Relaxed structures from a DFT study of an In dangling bond (backed by two P and one O) near the interface of Al2O3 on In-terminated InP(001)

They can include metastable forms and reference structures, such as a clean host or a free molecule. Learned potentials proposed many of the starting structures, and made any amorphous part.

A reaction's end (Al58FH3In56O98P48), relaxed in r2SCAN:
264
Lattice="11.8136 0 0 0 11.8136 0 0.3338 0.4991 31.6408" pbc="T T T"
H 4.147 1.395 0.028
In 0.497 0.151 0.058
O 7.941 10.844 0.08
In 9 3.065 0.17
In 11.472 6.314 0.153
In 2.634 3.579 0.266
In 6.117 11.8 0.46
In 8.908 9.207 0.914
In 2.941 9.087 0.99
P 7.439 1.759 1.721
P 4.532 4.712 1.656
P 10.287 4.662 1.716
P 7.275 7.45 1.723
P 1.58 1.751 1.768
P 1.371 7.395 1.836
P 10.652 10.767 1.852
P 4.569 10.615 2.053
In 8.993 0.296 3.214
In 5.941 3.233 3.207
In 11.833 3.201 3.187
In 8.823 6.11 3.242
In 3.064 6.091 3.271
In 0.061 9.103 3.306
In 2.998 0.346 3.365
In 6.003 8.96 3.366
P 1.544 4.619 4.706
P 10.364 7.583 4.707
P 7.513 10.565 4.686
P 4.545 1.764 4.773
P 10.392 1.774 4.752
P 7.402 4.648 4.764
P 4.441 7.592 4.81
P 1.566 10.574 4.773
In 6.017 0.211 6.187
In 11.863 0.25 6.199
In 3.012 3.191 6.236
In 8.909 3.208 6.239
In 0.07 6.133 6.173
In 8.942 9.09 6.205
In 5.954 6.124 6.253
In 3.013 9.12 6.274
P 1.536 1.706 7.696
P 7.452 1.7 7.702
P 4.476 4.658 7.721
P 10.409 4.68 7.69
P 1.52 7.614 7.691
P 7.445 7.632 7.688
P 4.522 10.591 7.703
P 10.402 10.574 7.684
In 3.021 0.241 9.175
In 8.934 0.229 9.175
In 5.971 3.184 9.175
In 11.873 3.189 9.169
In 3.003 6.147 9.172
In 8.934 6.163 9.16
In 5.975 9.098 9.182
In 11.862 9.095 9.167
P 1.514 4.691 10.645
P 7.456 4.684 10.63
P 4.502 7.599 10.646
P 1.517 10.582 10.637
P 4.487 1.724 10.653
P 10.411 1.704 10.653
P 10.405 7.617 10.662
P 7.455 10.569 10.654
In 5.998 0.267 12.114
In 2.996 3.217 12.099
In 8.944 3.219 12.099
In 5.996 6.146 12.145
In 2.976 9.063 12.069
In 8.919 9.083 12.129
In 11.868 0.226 12.164
In 11.868 6.143 12.166
P 4.474 10.545 13.475
P 1.507 1.786 13.592
P 7.472 1.774 13.573
P 10.404 4.647 13.644
P 4.49 4.661 13.588
P 1.525 7.644 13.633
P 7.502 7.587 13.647
P 10.357 10.556 13.627
In 3.04 0.251 14.905
In 5.997 9.173 14.971
In 8.924 0.304 15.076
In 5.95 3.182 15.077
In 3.01 6.124 15.055
In 11.774 9.033 15.131
In 11.846 3.192 15.188
In 8.957 6.08 15.182
P 4.64 1.475 16.448
P 4.615 7.591 16.445
P 1.419 10.748 16.369
P 7.287 10.771 16.468
P 7.431 4.577 16.645
P 1.571 4.703 16.595
P 10.41 1.649 16.673
P 10.497 7.452 16.748
In 2.975 9.126 17.452
In 8.823 9.126 17.549
In 3.043 2.933 17.656
In 6.322 6.435 17.969
In 0.332 0.419 18.196
In 8.838 2.99 18.18
O 1.483 7.96 18.35
In 6.031 0.349 18.458
In 0.485 6.164 18.467
O 7.292 8.116 18.599
O 1.499 2.03 18.78
O 7.757 1.406 19.146
O 4.424 3.315 19.157
H 9.599 4.074 19.294
O 2.643 10.16 19.304
O 8.593 10.253 19.36
O 3.331 5.983 19.67
Al 1.281 9.002 19.74
O 4.289 0.68 19.75
O 5.6 10.246 19.795
O 0.674 4.596 19.913
Al 7.11 9.303 19.916
Al 4.559 4.822 20
O 6.035 5.826 19.968
O 11.381 9.342 19.974
O 11.514 11.788 20.117
Al 1.088 2.915 20.237
Al 10.068 10.67 20.327
Al 3.944 10.844 20.318
O 11.702 6.948 20.625
Al 4.341 2.226 20.744
Al 7.915 1.419 20.959
O 11.365 2.472 20.984
O 6.206 2.177 21.126
Al 3.039 6.799 21.149
O 2.229 8.323 21.088
O 2.561 2.924 21.226
O 9.482 0.459 21.335
Al 0.399 5.494 21.399
O 7.111 8.241 21.38
Al 6.155 6.718 21.54
Al 10.922 8.341 21.488
O 4.707 4.016 21.591
O 9.529 9.56 21.61
O 8.482 3.064 21.694
Al 11.324 0.815 21.814
O 3.149 10.634 21.98
Al 10.21 3.26 22.115
Al 6.643 3.675 22.129
O 2.065 5.64 22.142
O 4.492 6.893 22.142
O 7.248 11.945 22.131
O 4.228 1.158 22.338
O 10.87 4.888 22.395
O 1.202 0.895 22.541
Al 3.027 4.064 22.596
O 6.863 5.44 22.555
O 9.808 7.388 22.609
Al 2.121 9.245 22.616
Al 8.422 8.575 22.675
O 0.299 9.063 22.665
Al 5.901 1.059 22.815
Al 8.895 11.517 23.007
Al 2.811 12.113 22.995
O 10.79 11.471 23.221
O 10.925 2.276 23.411
O 6.431 2.672 23.577
Al 10.175 6.028 23.635
O 1.558 3.715 23.75
O 2.842 8.094 23.781
Al 0.995 2.029 23.947
O 4.107 4.718 23.898
O 8.488 9.986 23.859
Al 3.775 6.545 23.99
O 7.558 7.71 24.013
Al 11.727 10.226 23.971
O 8.743 1.122 24.144
O 1.749 10.338 24.222
Al 7.138 6.029 24.256
O 8.862 5.198 24.434
O 2.746 1.222 24.536
O 6.079 0.427 24.593
O 11.66 6.372 24.564
Al 7.245 1.741 24.813
Al 1.113 5.107 24.838
O 5.277 6.857 24.856
Al 10.227 1.623 25.065
Al 2.362 8.977 25.242
Al 8.123 8.957 25.287
O 12.011 1.408 25.389
Al 4.995 4.479 25.412
O 6.724 4.754 25.42
O 2.55 5.95 25.369
O 10.95 9.563 25.401
O 6.318 9.572 25.588
O 9.399 7.591 25.736
O 10.147 3.298 25.933
Al 8.458 4.126 25.876
Al 11.324 7.769 25.851
Al 3.649 1.369 26.055
Al 5.367 8.17 26.058
Al 6.038 11.242 26.072
O 4.6 2.906 26.167
O 7.76 2.498 26.261
O 0.955 4.29 26.412
O 1.205 8.317 26.368
O 3.69 8.76 26.357
O 9.686 0.458 26.465
O 4.53 11.809 26.767
O 8.546 9.719 26.896
Al 10.223 10.512 26.883
Al 0.692 0.96 26.976
O 4.445 5.299 27.014
Al 2.556 5.073 27.106
Al 11.343 3.594 27.212
Al 9.307 6.642 27.216
O 11.07 6.551 27.176
O 6.538 7.447 27.233
O 12.013 11.16 27.225
O 2.338 1.375 27.288
O 8.679 5.024 27.418
O 6.892 12.097 27.421
Al 8.4 1.269 27.569
Al 2.561 8.076 27.738
O 11.519 2.006 28.034
Al 4.756 3.651 27.959
O 1.892 6.412 28.095
O 2.962 3.722 28.244
Al 5.535 6.297 28.248
Al 7.625 8.835 28.247
O 10.773 9.439 28.429
O 6.216 4.6 28.527
Al 12.05 6.139 28.543
O 4.129 7.537 28.512
O 8.82 7.459 28.643
O 6.062 9.673 28.618
Al 5.343 12.168 28.555
O 4.831 2.085 28.723
O 8.671 2.654 28.746
O 11.623 4.436 28.792
Al 0.373 10.381 28.772
Al 2.997 1.912 28.891
Al 7.916 4.221 28.872
O 1.957 9.515 28.852
O 9.194 12.084 29.005
O 3.635 11.933 29.328
Al 10.589 1.27 29.393
Al 5.144 8.535 29.554
Al 9.982 8.393 29.669
O 11.427 7.112 29.791
O 8.437 9.512 29.765
O 6.1 7.07 29.902
O 11.789 11.771 29.869
Al 2.987 10.486 29.963
Al 8.024 11.185 29.971
O 6.428 12.009 30.032
Al 0.539 3.521 30.145
O 1.815 2.265 30.207
F 4.344 4.427 30.433
O 8.09 4.775 30.6
O 10.915 2.496 30.726
O 4.142 9.355 30.701
H 4.795 2.157 31.034
O 1.154 4.836 31.162
O 10.374 8.461 31.423
O 2.093 10.838 31.433
In 6.662 6.083 31.592

A reaction's end (Al58FH3In56O98P48), relaxed in HSE06:
264
Lattice="11.8136 0 0 0 11.8136 0 0.3338 0.4991 31.6408" pbc="T T T"
In 6.42 5.755 0.042
In 0.514 0.135 0.113
O 7.913 10.803 0.097
In 11.464 6.349 0.183
In 8.898 3.035 0.281
In 2.743 3.35 0.265
In 6.238 0.186 0.446
In 2.974 9.142 1.018
In 8.942 9.243 0.956
P 4.53 4.746 1.614
P 10.292 4.673 1.718
P 1.55 1.729 1.847
P 1.373 7.454 1.843
P 7.325 7.502 1.809
P 10.64 10.8 1.924
P 7.427 1.805 2.037
P 4.612 10.707 2.006
In 11.829 3.218 3.212
In 3.059 6.103 3.236
In 5.859 3.305 3.304
In 8.849 6.102 3.292
In 0.066 9.122 3.349
In 3.011 0.333 3.389
In 9 0.3 3.364
In 5.97 9.041 3.375
P 1.545 4.65 4.713
P 10.368 7.599 4.745
P 4.492 1.785 4.833
P 10.419 1.808 4.827
P 7.389 4.692 4.819
P 4.43 7.614 4.796
P 1.57 10.585 4.814
P 7.497 10.557 4.766
In 5.996 0.241 6.218
In 0.067 0.266 6.243
In 0.075 6.144 6.195
In 2.974 3.216 6.272
In 8.893 3.228 6.272
In 5.941 6.177 6.275
In 3.012 9.117 6.29
In 8.933 9.083 6.253
P 1.527 1.727 7.746
P 7.441 1.717 7.73
P 4.468 4.686 7.732
P 10.404 4.699 7.713
P 1.519 7.622 7.717
P 7.434 7.645 7.737
P 4.509 10.599 7.724
P 10.4 10.586 7.707
In 3.017 0.249 9.194
In 8.927 0.239 9.187
In 5.956 3.206 9.183
In 11.854 3.206 9.195
In 2.999 6.157 9.192
In 8.927 6.168 9.183
In 5.963 9.12 9.205
In 11.859 9.106 9.181
P 7.446 4.69 10.647
P 4.484 1.737 10.663
P 10.398 1.713 10.671
P 1.509 4.7 10.663
P 4.494 7.612 10.664
P 10.401 7.628 10.674
P 1.512 10.59 10.653
P 7.45 10.584 10.67
In 5.99 0.279 12.117
In 2.989 3.219 12.104
In 8.93 3.222 12.107
In 5.988 6.155 12.15
In 2.967 9.072 12.078
In 8.911 9.089 12.132
In 11.86 0.235 12.165
In 11.862 6.155 12.168
P 4.468 10.555 13.478
P 1.504 1.785 13.597
P 7.462 1.775 13.581
P 4.484 4.663 13.588
P 10.397 4.655 13.636
P 1.519 7.649 13.638
P 7.494 7.594 13.65
P 10.351 10.561 13.626
In 3.035 0.251 14.909
In 3.003 6.121 15.046
In 5.983 9.174 14.963
In 8.911 0.296 15.066
In 5.94 3.185 15.071
In 11.767 9.041 15.12
In 11.839 3.201 15.166
In 8.953 6.083 15.169
P 4.635 1.479 16.446
P 4.605 7.588 16.433
P 1.415 10.744 16.37
P 7.277 10.764 16.463
P 10.397 1.659 16.642
P 7.427 4.582 16.631
P 1.563 4.699 16.585
P 10.491 7.455 16.73
In 2.958 9.108 17.439
In 8.801 9.104 17.526
In 3.031 2.93 17.645
In 6.308 6.427 17.954
In 0.309 0.441 18.153
In 8.821 2.978 18.151
In 6.032 0.34 18.441
O 1.483 7.941 18.354
In 0.472 6.156 18.45
O 7.28 8.099 18.585
O 1.49 2.025 18.768
O 7.755 1.392 19.127
O 4.407 3.3 19.149
H 9.579 4.036 19.285
O 2.675 10.121 19.299
O 8.612 10.21 19.345
O 4.303 0.659 19.74
O 3.333 5.962 19.668
Al 1.303 8.985 19.74
O 5.62 10.237 19.803
O 0.657 4.579 19.898
Al 7.119 9.279 19.906
Al 4.556 4.801 19.994
O 6.029 5.806 19.95
O 11.412 9.328 19.995
O 11.509 11.771 20.066
Al 1.088 2.905 20.228
Al 10.082 10.631 20.309
Al 3.962 10.825 20.313
O 11.696 6.924 20.613
Al 4.343 2.211 20.726
Al 7.93 1.399 20.937
O 11.38 2.443 21
O 6.214 2.155 21.102
Al 3.039 6.777 21.141
O 2.241 8.305 21.091
O 2.56 2.912 21.216
O 9.496 0.425 21.311
Al 0.394 5.474 21.384
O 7.121 8.206 21.367
Al 6.158 6.689 21.522
Al 10.939 8.316 21.487
O 4.715 3.99 21.578
O 9.537 9.521 21.592
O 8.496 3.035 21.679
Al 11.344 0.766 21.765
O 3.15 10.628 21.977
Al 10.22 3.231 22.12
Al 6.65 3.649 22.102
O 2.059 5.622 22.128
O 4.497 6.875 22.127
O 7.269 11.936 22.114
O 4.234 1.147 22.321
O 10.871 4.866 22.388
O 1.202 0.883 22.536
O 6.875 5.412 22.537
Al 3.021 4.05 22.581
O 9.826 7.363 22.618
Al 2.132 9.233 22.614
Al 8.432 8.539 22.658
O 0.314 9.025 22.666
Al 5.909 1.044 22.775
Al 8.92 11.484 22.975
Al 2.816 12.115 22.983
O 10.817 11.436 23.177
O 10.929 2.298 23.451
O 6.45 2.645 23.541
Al 10.189 5.998 23.638
O 1.565 3.698 23.75
O 2.855 8.079 23.772
O 8.496 9.954 23.83
Al 0.984 2.015 23.942
O 4.098 4.72 23.865
Al 3.772 6.533 23.958
O 7.562 7.677 24.005
Al 11.738 10.194 23.953
O 8.787 1.078 24.119
Al 7.165 5.99 24.236
O 1.749 10.301 24.222
O 8.873 5.171 24.442
O 2.74 1.21 24.53
O 6.099 0.403 24.553
O 11.66 6.328 24.59
Al 7.281 1.701 24.738
Al 1.135 5.08 24.847
O 5.269 6.809 24.851
Al 10.233 1.631 25.079
Al 2.357 8.937 25.238
Al 8.122 8.939 25.262
O 12.013 1.411 25.403
Al 4.973 4.555 25.392
O 6.722 4.737 25.416
O 2.56 5.938 25.366
O 10.961 9.536 25.386
O 6.308 9.548 25.563
O 9.4 7.572 25.742
Al 8.453 4.118 25.892
Al 11.321 7.735 25.863
O 10.151 3.306 26.008
Al 5.362 8.145 26.037
Al 6.014 11.226 26.031
Al 3.639 1.394 26.055
O 4.553 2.964 26.133
O 7.805 2.457 26.175
O 9.69 0.422 26.449
O 1.002 4.264 26.43
O 1.198 8.297 26.372
O 3.684 8.717 26.354
O 4.519 11.813 26.723
Al 10.243 10.476 26.844
O 8.55 9.713 26.855
Al 0.709 0.955 26.984
O 4.435 5.325 27.006
Al 2.564 5.076 27.134
Al 11.402 3.57 27.238
O 11.048 6.525 27.205
Al 9.288 6.654 27.235
O 6.496 7.445 27.246
O 12.022 11.157 27.233
O 2.34 1.431 27.296
O 8.591 5.054 27.442
O 6.888 12.055 27.379
Al 8.377 1.218 27.474
Al 2.549 8.075 27.747
Al 4.748 3.64 27.898
O 11.487 1.966 28.035
O 1.876 6.414 28.101
Al 7.61 8.885 28.224
Al 5.461 6.355 28.277
O 3.014 3.78 28.357
O 10.781 9.405 28.383
Al 5.343 12.144 28.545
O 4.843 2.063 28.622
O 8.226 2.734 28.623
Al 12.041 6.122 28.573
O 4.091 7.552 28.563
O 6.032 9.68 28.588
O 6.055 4.676 28.673
O 8.784 7.482 28.652
O 11.653 4.41 28.813
Al 0.378 10.338 28.759
Al 3.018 1.909 28.936
Al 7.775 4.432 28.929
O 1.964 9.512 28.856
O 9.165 12.27 29.027
O 3.635 11.933 29.311
Al 10.716 1.181 29.454
H 8.119 2.317 29.52
Al 5.133 8.573 29.571
Al 9.962 8.42 29.659
O 8.466 9.605 29.674
O 11.419 7.1 29.818
O 11.774 11.65 29.923
O 6.069 7.112 29.951
Al 2.983 10.502 29.977
Al 8.028 11.252 29.989
O 6.399 11.986 30.029
O 1.684 2.125 30.133
Al 0.534 3.487 30.203
O 8.097 4.889 30.637
O 10.872 2.49 30.715
O 4.133 9.38 30.715
H 4.218 3.095 30.831
F 8.016 2.1 30.905
O 1.259 4.732 31.21
O 10.34 8.491 31.405
O 2.107 10.853 31.45

A reaction's end (Al58FH3In56O98P48), relaxed in HSE06:
264
Lattice="11.8136 0 0 0 11.8136 0 0.3338 0.4991 31.6408" pbc="T T T"
In 0.511 0.144 0.059
H 4.055 1.254 0.054
O 7.915 10.816 0.085
In 8.987 3.069 0.166
In 11.459 6.32 0.163
In 2.618 3.585 0.344
In 6.115 11.797 0.462
In 8.91 9.204 0.915
In 2.938 9.087 0.976
P 7.436 1.756 1.722
P 4.528 4.741 1.678
P 10.282 4.659 1.719
P 7.286 7.45 1.748
P 1.563 1.739 1.789
P 1.366 7.409 1.844
P 10.646 10.764 1.859
P 4.564 10.607 2.054
In 8.987 0.296 3.22
In 5.935 3.234 3.205
In 11.819 3.199 3.199
In 3.053 6.108 3.287
In 8.829 6.102 3.257
In 0.054 9.108 3.317
In 2.999 0.336 3.373
In 5.997 8.962 3.373
P 1.536 4.622 4.709
P 10.362 7.584 4.717
P 7.506 10.566 4.692
P 4.539 1.765 4.773
P 10.383 1.771 4.76
P 7.397 4.644 4.768
P 4.438 7.598 4.821
P 1.56 10.575 4.782
In 6.01 0.215 6.189
In 11.858 0.252 6.205
In 3.006 3.193 6.234
In 8.901 3.206 6.244
In 0.065 6.133 6.18
In 8.935 9.092 6.208
In 5.952 6.123 6.255
In 3.007 9.121 6.282
P 1.532 1.71 7.696
P 7.445 1.701 7.705
P 4.471 4.659 7.72
P 10.402 4.68 7.691
P 1.516 7.614 7.696
P 7.44 7.632 7.69
P 4.516 10.594 7.705
P 10.396 10.575 7.686
In 3.015 0.243 9.173
In 8.928 0.23 9.175
In 5.965 3.186 9.174
In 11.868 3.192 9.168
In 3 6.147 9.173
In 8.928 6.162 9.16
In 5.97 9.099 9.179
In 11.857 9.097 9.167
P 4.481 1.726 10.649
P 1.511 4.691 10.644
P 7.449 4.684 10.629
P 4.496 7.603 10.644
P 1.513 10.584 10.635
P 10.405 1.707 10.65
P 10.4 7.619 10.657
P 7.449 10.57 10.651
In 5.99 0.268 12.107
In 2.991 3.215 12.096
In 8.937 3.218 12.095
In 5.991 6.148 12.14
In 2.973 9.068 12.067
In 8.913 9.083 12.123
In 11.865 0.231 12.156
In 11.865 6.148 12.157
P 4.467 10.551 13.474
P 1.505 1.783 13.59
P 7.464 1.772 13.567
P 4.486 4.66 13.58
P 10.399 4.653 13.63
P 1.521 7.646 13.627
P 7.494 7.591 13.64
P 10.354 10.559 13.614
In 3.036 0.252 14.912
In 3.007 6.123 15.044
In 5.989 9.175 14.963
In 8.915 0.296 15.06
In 5.945 3.184 15.069
In 11.772 9.044 15.118
In 11.843 3.202 15.169
In 8.957 6.086 15.168
P 4.638 1.482 16.448
P 4.607 7.593 16.433
P 1.413 10.752 16.373
P 7.282 10.768 16.46
P 10.397 1.66 16.641
P 7.427 4.587 16.629
P 1.57 4.701 16.586
P 10.496 7.459 16.728
In 2.96 9.117 17.442
In 8.81 9.113 17.533
In 3.039 2.934 17.659
In 6.311 6.434 17.962
In 0.306 0.45 18.17
In 8.818 2.979 18.157
O 1.481 7.955 18.353
In 6.034 0.344 18.454
In 0.492 6.161 18.462
O 7.284 8.11 18.586
O 1.49 2.037 18.773
O 7.747 1.404 19.142
O 4.41 3.314 19.161
H 9.58 4.044 19.281
O 2.679 10.13 19.3
O 8.613 10.226 19.345
O 3.326 5.974 19.681
Al 1.302 8.995 19.745
O 4.305 0.674 19.75
O 5.625 10.254 19.797
O 0.663 4.592 19.907
Al 7.123 9.291 19.909
Al 4.551 4.815 20.01
O 6.023 5.823 19.956
O 11.414 9.347 19.999
O 11.497 11.795 20.08
Al 1.092 2.915 20.238
Al 10.078 10.653 20.322
Al 3.963 10.838 20.318
O 11.7 6.939 20.616
Al 4.347 2.222 20.746
Al 7.921 1.417 20.957
O 11.375 2.465 20.994
O 6.213 2.178 21.125
O 2.238 8.316 21.095
O 2.563 2.922 21.227
Al 3.037 6.788 21.158
O 9.486 0.445 21.329
Al 0.393 5.488 21.394
O 7.116 8.225 21.37
Al 6.156 6.705 21.531
Al 10.936 8.332 21.49
O 4.709 4.007 21.594
O 9.533 9.535 21.592
O 8.492 3.055 21.692
Al 11.33 0.8 21.796
O 3.151 10.636 21.975
Al 10.218 3.249 22.122
Al 6.653 3.666 22.129
O 2.057 5.631 22.141
O 4.496 6.882 22.138
O 7.261 11.955 22.137
O 4.24 1.152 22.338
O 10.87 4.88 22.397
O 1.204 0.892 22.538
O 6.87 5.432 22.546
Al 3.024 4.062 22.597
O 9.819 7.379 22.611
Al 2.127 9.244 22.617
Al 8.43 8.561 22.666
O 0.308 9.044 22.673
Al 5.911 1.061 22.816
Al 8.908 11.514 23.002
Al 2.815 12.117 22.989
O 10.804 11.452 23.193
O 10.928 2.279 23.425
O 6.45 2.664 23.573
Al 10.18 6.022 23.64
O 1.563 3.709 23.754
O 2.854 8.09 23.774
O 8.498 9.976 23.842
Al 0.988 2.024 23.944
O 4.106 4.723 23.893
Al 3.782 6.544 23.986
O 7.563 7.705 24.01
Al 11.733 10.215 23.965
O 8.767 1.105 24.151
Al 7.149 6.022 24.249
O 1.752 10.323 24.216
O 8.865 5.198 24.44
O 2.746 1.214 24.534
O 6.097 0.426 24.593
O 11.66 6.362 24.573
Al 7.268 1.731 24.803
Al 1.119 5.103 24.838
O 5.279 6.855 24.857
Al 10.228 1.638 25.088
Al 2.365 8.964 25.233
Al 8.132 8.957 25.278
O 12.011 1.416 25.395
Al 4.991 4.5 25.41
O 6.723 4.755 25.413
O 2.554 5.948 25.365
O 10.958 9.566 25.402
O 6.325 9.576 25.592
O 9.405 7.593 25.736
Al 8.457 4.132 25.887
Al 11.325 7.768 25.853
O 10.152 3.312 25.953
Al 3.649 1.381 26.057
Al 5.372 8.173 26.055
Al 6.046 11.249 26.076
O 7.774 2.497 26.244
O 4.586 2.927 26.158
O 3.692 8.758 26.347
O 0.961 4.299 26.416
O 1.208 8.315 26.362
O 9.691 0.469 26.486
O 4.54 11.824 26.761
O 8.556 9.724 26.884
Al 10.231 10.519 26.88
Al 0.694 0.971 26.98
O 4.443 5.312 27.011
Al 2.557 5.082 27.106
Al 11.356 3.603 27.223
O 11.066 6.56 27.187
Al 9.303 6.651 27.219
O 6.534 7.455 27.238
O 12.014 11.173 27.23
O 2.34 1.386 27.289
O 8.657 5.043 27.425
O 6.898 12.102 27.427
Al 8.399 1.288 27.582
Al 2.564 8.084 27.73
Al 4.749 3.658 27.946
O 11.522 2.013 28.041
O 1.894 6.424 28.093
Al 5.528 6.311 28.246
Al 7.634 8.851 28.239
O 2.966 3.74 28.251
O 10.782 9.446 28.427
O 6.187 4.62 28.542
Al 12.054 6.148 28.547
O 4.129 7.548 28.508
O 8.82 7.473 28.643
O 6.075 9.673 28.629
Al 5.347 12.187 28.553
O 4.826 2.091 28.698
O 8.616 2.678 28.742
O 11.643 4.443 28.8
O 1.963 9.527 28.844
Al 0.379 10.387 28.768
Al 3.001 1.926 28.894
Al 7.887 4.242 28.882
O 9.193 12.122 29.032
O 3.644 11.94 29.322
Al 10.615 1.263 29.404
Al 5.147 8.54 29.55
Al 9.985 8.405 29.664
O 8.453 9.534 29.745
O 11.439 7.117 29.802
O 6.075 7.066 29.92
O 11.794 11.764 29.88
Al 2.996 10.495 29.953
Al 8.019 11.197 29.97
O 6.425 12.023 30.038
O 1.795 2.244 30.197
Al 0.546 3.521 30.157
F 4.343 4.254 30.52
O 8.071 4.787 30.617
O 10.901 2.51 30.722
O 4.139 9.356 30.695
H 4.744 2.144 31.155
O 1.16 4.82 31.191
O 10.356 8.454 31.421
O 2.107 10.846 31.426
In 6.666 6.11 31.611
